Q: What does r²SCAN+rVV10 give for Co_3/Si(100)-p(2×2), clean, asymmetric dimers (non-reacted adsorption configuration) (remark: this method missed its lab check; an atom lies within the surface; rests on an intact structure that is metastable against reacting with the surface; the flat form isn't level)?
A: The heaped or upright form energy, taken relative to the flat-lying form is 0.24 eV.

Task: estimate the rev-vdW-DF2 result for a 4-atom Mg cluster on α-cristobalite SiO2(101) with 4.9 single silanols per nm² (unreacted with the surface) (remark: the same calculation in r2SCAN+rVV10 missed its lab check; may include a change of the surface itself).
Answer: heaped or upright form energy, taken relative to the flat-lying form -0.52 eV

Q: What does r²SCAN+rVV10 give for Co_6 on hydroxylated monoclinic HfO2(-111), terminal OH density 2.3 nm⁻², bridging OH density 2.3 nm⁻² (non-reacted adsorption configuration) (remark: this method missed its lab check; rests on an intact structure that is metastable against reacting with the surface)?
A: The heaped or upright form energy, taken relative to the flat-lying form is -0.43 eV.